According to r2SCAN meta-GGA, Y5ScAl4 in P4/mmm has a fractional change in magnetic moment per fractional change in volume of 0.35 and a bulk modulus under hydrostatic loading of 61.1 GPa.

At the r2SCAN meta-GGA level, the 121Sb Mössbauer spectrum of Ti2FeNiSb2 in R3m shows an average isomer shift relative to InSb of 2.91 mm/s.